Task: estimate the r²SCAN+rVV10 result for C6H9BrN2O6P2 in P-1.
Answer: elastic constant (C44) 23.7 GPa, elastic constant (C55) 5.0 GPa, elastic constant (C66) 7.8 GPa, elastic constant (C14) 1.7 GPa, elastic constant (C15) 1.1 GPa and elastic constant (C16) -3.8 GPa